compound	symmetry	functional	static permittivity
MgCs₂I₃Cl	Immm, #71	GGA-PBEsol	9